Computed values

vdW-DF2 gives a Pd<sub>6</sub>SiZn(100) slab (I4/mmm) (10.1 Å thick layer) an electron work function of 5.24 eV.
DFT (r2SCAN) predicts that a CuInSn<sub>2</sub>(110) slab (P4/mmm) (4.5 Å thick layer) has an electron work function of 4.49 eV.
MS1 gives a BPt<sub>2</sub>(010) slab (Fddd) (6.4 Å thick layer) an electron work function of 5.42 eV.
r²SCAN+SOC predicts that an Au<sub>4</sub>InSc<sub>5</sub>(101) slab (P4/mmm) (6.6 Å thick layer) has an electron work function of 3.64 eV.